First-principles data

[BEEF-vdW] NbRuSi (space group Pnma): enthalpy of formation = -0.68 eV atom⁻¹
[DFT-PBEsol] ZrNiSi2 (space group Pmn21): enthalpy of formation = -0.73 eV atom⁻¹
[DFT-PBEsol] RbMg3CdP3 (space group Pmm2): enthalpy of formation = -0.53 eV atom⁻¹
[GAM] AgZnAlSe3 (space group Cc) (remark: doubtful: it includes the strain energy of another functional's geometry): enthalpy of formation = -0.33 eV atom⁻¹